First-principles data

clean Pt(111), reaction C5H5* → C5H4* + H* (ligand's decomposition on a metal; following CpH → C5H5* + H), 1.07 nm² cell
functional: r²SCAN+rVV10
remark: not checked against measurements; its electronic state is in doubt
reaction energy ΔE: 0.96 eV
ΔE to the best-site product found: 0.77 eV

elementary step TiF₄(ads) + SiI₃(ads) → TiF₃(ads) + SiFI₃(ads) on Si-terminated C49 TiSi₂(021) (a < c < b axis setting)
functional: r²SCAN+rVV10//rev-vdW-DF2
remark: this method puts whole depositions too far uphill; the surface itself rearranges; an adsorbate has partly split
ΔE_r (each adsorbed species calculated separately): -0.10 eV